Computed values

Cd1 Cs4 Sn2 Zn1 in C2/m
functional: DFT (PBEsol)
average of the 15 shortest interatomic distances from the Cs site: 4.225 Å